First-principles data

Compound, Symmetry, Case, Functional, Specific surface energy [J m-2]
LiHgTiNbO6, Pc, (010) surface, r2SCAN, 0.74